Task: estimate the r2SCAN+D3(BJ)-ATM result for P substituting for O (site 2 of 4) in Lu2TaNbO8 in P2 (1 in 16).
Answer: total spin moment per cell 1 μB and maximum site-projected spin moment 0.404 μB

Task: estimate the DFT-r2SCAN result for Si substituting for B (site 1 of 4) in AlBN2 in P3m1 (8.33% Si) (remark: doubtful).
Answer: total spin moment per cell 0.360 μB and maximum site-projected spin moment 0.012 μB

Q: What does TPSS give for V_Cd⁰ in monoclinic ordered Cd₀.₂₅Mg₀.₇₅O in Pm (calculated in a cell of 32 atoms)?
A: The total spin moment per cell is 2 μB and the maximum site-projected spin moment is 0.341 μB.

Q: What does DFT-PBE give for In substituting for Pb (site 2 of 2) in Pb3SnSe4 in R-3m (1 in 12) (remark: doubtful: the moment doesn't fit the electron count, so bands are partly filled on this k-mesh)?
A: The total spin moment per cell is 0.640 μB and the maximum site-projected spin moment is 0.112 μB.

Q: What does DFT-PBEsol give for Pb substituting for Al in AlAs in Imm2 (under -1.5% of biaxial strain in the (110) plane, 1 in 16) (remark: doubtful: the moment doesn't fit the electron count, so bands are partly filled on this k-mesh)?
A: The total spin moment per cell is 0.541 μB and the maximum site-projected spin moment is 0.057 μB.

Q: What does r2SCAN+D3(BJ)-ATM give for a neutral Ge vacancy in Ge3Si3N8 in P-6 (42-atom cell)?
A: The total spin moment per cell is 4 μB and the maximum site-projected spin moment is 0.675 μB.

Q: What does MS2 give for Ga substituting for Ge in Sn3Ge2SiN8 in Imm2 (1 in 4) (remark: doubtful)?
A: The total spin moment per cell is 0.919 μB.

Q: What does DFT-r2SCAN give for Ga_Be in β-beryllium oxide (1 out of 16)?
A: The total spin moment per cell is 1 μB and the maximum site-projected spin moment is 0.334 μB.

Q: What does SCAN give for Cd_In (site 1 of 2) in rhombohedral In₂AlGaS₆ (indium aluminum gallium sulfide) in R3 (1 out of 6) (remark: doubtful)?
A: The total spin moment per cell is 0.986 μB.

Q: What does PBEsol0 give for Ba_Na in monoclinic sodium hydroxide (12.5% Ba doping) (remark: doubtful)?
A: The total spin moment per cell is 0.250 μB and the maximum site-projected spin moment is 0.004 μB.

Task: estimate the DFT-PBE result for V_P⁰ (site 2 of 2) in tetragonal ordered GaP₀.₇₅As₀.₂₅ in P-4m2 (calculated in a cell of 32 atoms).
Answer: total spin moment per cell 0.917 μB and maximum site-projected spin moment 0.070 μB

Task: estimate the optB88-vdW result for triclinic Al6 As2 Ge1 In1 P6 in P1 (middle pair) (remark: doubtful).
Answer: total spin moment per cell 0.001 μB